First-principles data

Calculations on gaseous GaHEt (name: ethylhydridogallium) with ωB97M-V//ωB97X-D3(BJ) yield a change in the cation's energy on relaxing from the neutral's geometry of -1.04 eV and a change in the anion's energy on relaxing from the neutral's geometry of -0.38 eV.
Calculations on gaseous MoCl2(OEt) (name: dichloro(ethoxo)molybdenum) with ωB97M-V//ωB97X-D3(BJ) yield a change in the cation's energy on relaxing from the neutral's geometry of -0.67 eV and a change in the anion's energy on relaxing from the neutral's geometry of -0.71 eV.
Calculations on gaseous GeF2Br (name: bromodifluorogermyl radical) with ωB97M-V//ωB97X-D3(BJ) yield a change in the cation's energy on relaxing from the neutral's geometry of -1.21 eV and a change in the anion's energy on relaxing from the neutral's geometry of -0.84 eV.
Calculations on gaseous RhMe(CO)2 (name: dicarbonyl(methyl)rhodium) with ωB97M-V//ωB97X-D3(BJ) yield a change in the cation's energy on relaxing from the neutral's geometry of -0.69 eV and a change in the anion's energy on relaxing from the neutral's geometry of -0.33 eV.
Calculations on gaseous WO2F2 (name: difluorodioxotungsten) with ωB97M-V//ωB97X-D3(BJ) yield a change in the cation's energy on relaxing from the neutral's geometry of -0.30 eV and a change in the anion's energy on relaxing from the neutral's geometry of -1.15 eV.
With ωB97M-V//ωB97X-D3(BJ), we obtain for gaseous TiOCl2 (name: dichlorooxotitanium) a change in the cation's energy on relaxing from the neutral's geometry of -0.72 eV and a change in the anion's energy on relaxing from the neutral's geometry of -0.31 eV.
Calculations on gaseous Zn(SiMe3)2 (name: bis(trimethylsilyl)zinc) with ωB97M-V//ωB97X-D3(BJ) yield a change in the cation's energy on relaxing from the neutral's geometry of -0.56 eV.
Calculations on gaseous Ru(CO)4(OH2) (name: aquatetracarbonylruthenium) with ωB97M-V//ωB97X-D3(BJ) yield a change in the cation's energy on relaxing from the neutral's geometry of -1.09 eV and a change in the anion's energy on relaxing from the neutral's geometry (the anion is in loosely held pieces) of -1.01 eV.
Calculations on gaseous GaH2Me (name: dihydrido(methyl)gallium) with ωB97M-V//ωB97X-D3(BJ) yield a change in the cation's energy on relaxing from the neutral's geometry of -1.05 eV.
Calculations on gaseous ZnEt2(py) (name: diethyl(pyridine)zinc) with ωB97M-V//ωB97X-D3(BJ) yield a change in the cation's energy on relaxing from the neutral's geometry of -0.90 eV.
Calculations on gaseous Rh(SiH3)(CO)3 (name: tricarbonyl(silyl)rhodium) with ωB97M-V//ωB97X-D3(BJ) yield a change in the cation's energy on relaxing from the neutral's geometry of -0.46 eV and a change in the anion's energy on relaxing from the neutral's geometry of -0.31 eV.
Calculations on gaseous ScH2(OH) (name: dihydrido(hydroxo)scandium) with ωB97M-V//ωB97X-D3(BJ) yield a change in the cation's energy on relaxing from the neutral's geometry (the cation is rearranged) of -2.66 eV and a change in the anion's energy on relaxing from the neutral's geometry of -0.17 eV.
With ωB97M-V//ωB97X-D3(BJ), we obtain for gaseous GeF2 (name: difluorogermylene) a change in the cation's energy on relaxing from the neutral's geometry of -0.32 eV and a change in the anion's energy on relaxing from the neutral's geometry of -0.17 eV.
Calculations on gaseous PCl2(NCO) (name: dichloro(isocyanato)phosphine) with ωB97M-V//ωB97X-D3(BJ) yield a change in the cation's energy on relaxing from the neutral's geometry of -0.67 eV.
With ωB97M-V//ωB97X-D3(BJ), we obtain for gaseous Si2H5Cl (name: chlorodisilane) a change in the cation's energy on relaxing from the neutral's geometry of -0.79 eV.
Calculations on gaseous c-C3F6 (name: hexafluorocyclopropane) with ωB97M-V//ωB97X-D3(BJ) yield a change in the cation's energy on relaxing from the neutral's geometry (the cation is rearranged) of -2.00 eV.